DFT results

| compound | space group | system | theory | result |
|---|---|---|---|---|
| fluorosilane (SiH3F) | P2_1/c | - | HSE06+D3 | computed band gap 7.64 eV |
| C7H5AtO2 | P2_1 | - | MS-PBEl | hole mass (harmonic mean over directions) 1.856 m_e |
| K2ZrBr5Cl | I4mm | on the lattice of Rb2ZrBr5Cl | DFT (PBEsol) | computed band gap 2.60 eV |
| Ba2Al2P2O | I4/mmm | on the lattice of Ba2Sc2P2O | hybrid DFT (HSE06) | density of states within about 0.2 eV of the Fermi level 0.294 states/eV per atom |
| Si4H11NO2Te | Pmn21 | - | HSE06+D3(BJ) | computed band gap 4.10 eV |
| titanium carbide Ti5C4 | I4/m | on the lattice of Ti5N4 | DFT (PBEsol) | computed band gap 0.00 eV |
| Cu3In4 | C2/m | - | DFT (PBEsol) | computed band gap 0.00 eV |
| C2I4O2Pt2 | C2/c | - | r2SCAN+D3(BJ) | lattice constant a 10.66 Å; lattice constant b 8.964 Å; lattice constant c 13.03 Å; density 5.481 g/cm³; mean distance to the nearest neighbour 1.879 Å; β of the conventional cell 111.9 ° |
| intermetallic Co6PdNi | Pmm2 | - | PBEsol+SOC | density of states within about 0.2 eV of the Fermi level 0.966 states/eV per atom; largest spin moment on one atom 1.675 μB; largest orbital moment on one atom, in size 0.074 μB |
| zinc mercury telluride ZnHg2Te3 | Cmc2_1 | - | hybrid DFT (HSE06) | computed band gap 0.65 eV |
| InSiO | R-3m | - | PBEsol+D3 | volume 15.9 Å³/atom |
| intermetallic MoPt3Co2 | P-6m2 | - | PET-OMat-S (machine-learned potential) | elastic constant C44 84.07 GPa; Poisson's ratio (Hill average) 0.339; longitudinal speed of sound in a polycrystal 4.542 km/s; transverse speed of sound in a polycrystal 2.244 km/s; elastic Debye temperature 309.5 K |
| intermetallic Pt2RhAl3 | P4/mmm | - | WC | density of states within about 0.2 eV of the Fermi level 0.404 states/eV per atom |
| intermetallic Co2NiAl3 | P3m1 | - | v2-sregTM | density of states within about 0.2 eV of the Fermi level 0.779 states/eV per atom; spin polarisation near the Fermi level -39.48 %; largest spin moment on one atom 1.872 μB |
| molybdenum rhenium telluride MoReTe4 | Pmmn | - | r2SCAN+rVV10 | density of states within about 0.4 eV of the Fermi level 0.353 states/eV per atom |
| CB4Cl6O | R3m | at 0.5 GPa | evGW0@PBEsol | computed smallest direct gap 7.181 eV |